Computed values

## BaSrSc6Ti2Os6Sb2 (P4mm)
r2SCAN meta-GGA results
phonon-limited resistivity at 300 K along the best direction in r2SCAN: 20.76 μΩ cm
ratio of the highest to the lowest resistivity by direction in r2SCAN: 22.16
phonon-limited resistivity at 77 K by Ziman's formula in r2SCAN: 4.76 μΩ cm
rise of the phonon-limited resistivity with temperature at 300 K in r2SCAN: 0.366 % per K
Drude lifetime of the electrons at 300 K in r2SCAN: 16.9 fs
plasma energy in r2SCAN: 3.08 eV